DFT results

According to r²SCAN, SrCeN2 in #166 has a ρ of 6.04 g cm⁻³, an E_hull (compound itself excluded from the hull) of 111 meV/atom and a cohesive energy of the solid of 5.12 eV per atom.
At the r²SCAN level, Hf9Re4Se in P63/mmc shows a net spin moment of 0.00 μ_B/atom.
At the r²SCAN level, Mn7WO12 in #204 shows a maximum atomic magnetic moment μ_max of 3.43 μ_B, a saturation magnetization of 1.79 T, a magnitude of the spin polarisation P at the Fermi energy of 100 % and an energy change from FM to the most stable non-FM ordering of 14 meV per magnetic atom.
According to HSE06, hexagonal samarium manganite has a ρ of 6.44 g cm⁻³.
According to r²SCAN+rVV10, Cs2AuCl in P4/mmm has a calculated bandgap of 1.85 eV.
According to r²SCAN, Os4Be2Si3 in #38 has a ρ of 13.40 g cm⁻³, an E_hull (compound itself excluded from the hull) of 63 meV/atom, a cohesive energy of the solid of 6.37 eV per atom and a DOS(E_F) of 0.33 per eV per atom.
At the r²SCAN+rVV10 level, ordered CsI0.8Br0.2 in #166 shows a formation energy per atom of -1.84 eV per atom.
At the r²SCAN level, Rb2Mg(CO3)2 in #166 shows a ρ of 3.63 g cm⁻³, an E_hull (compound itself excluded from the hull) of 11 meV/atom and a cohesive energy of the solid of 5.25 eV per atom.